DFT results

## decomposition of surface-bound CH3CH(CH3)OH to surface-bound CH3C(CH3)OH and H on Mo(110) with 2.7 coadsorbed CH2CHCH2 per nm², surface cell area 1.12 nm²
harmonic transition-state theory on RPBE//rev-vdW-DF2 results
remark: may be too fast, as any rise to the separated fragments isn't counted
common logarithm of the reaction probability per surface collision from the gas phase at 300 °C, layer blocking not included: -18.2